Ca3(SO4)3·2H2O in C2 / r2SCAN / mean electron effective mass: 0.57 m_e